DFT results

## BeHg6Te7 (space group R3), Cd substituting for Hg (site 1 of 2), 1 in 12
evGW0@r2SCAN results
theoretical largest eigenvalue gap in the neighborhood of the Fermi level: 0.359 eV
theoretical occupied-unoccupied gap: 0.359 eV

## K2CdN12 (space group C2/m), neutral N vacancy (site 4 of 6), 45-atom cell
HSE06 hybrid DFT results
theoretical largest eigenvalue gap in the neighborhood of the Fermi level: 2.880 eV
theoretical occupied-unoccupied gap: 1.326 eV
net spin magnetization integrated over the cell: 1 μB
maximum site-projected spin moment: 0.205 μB

## CsCuS (space group Cmcm, no. 63), Cl_S, 1/12 substitution
SOGGA results
remark: doubtful
theoretical largest eigenvalue gap in the neighborhood of the Fermi level: 0.649 eV

## GaPO2S2 (space group P1), I substituting for S (site 1 of 2), 1 in 12
r2SCAN0 results
remark: doubtful
theoretical largest eigenvalue gap in the neighborhood of the Fermi level: 2.574 eV